Simulation summary

Task: estimate the HISS result for Nb on Hf's site next to interstitial H in monoclinic HfO2 [P21/c] (net spin 1 μB at charge -1 and 2 μB at charge -2, in a metastable form at charge -1) (remark: the pair isn't bound at some charges; the host also self-traps holes; such values missed their lab check).
Answer: emission width at 0 K (hole capture at charge -2) 0.58 eV

Task: estimate the HISS result for As at a substitutional site paired with a Si interstitial in diamond cubic Si (net spin 1 μB at charge 0 and 0 μB at charge -1) (remark: it has rearranged away from the named sites; such values missed their lab check).
Answer: emission width at 0 K (hole capture at charge -1) 0.02 eV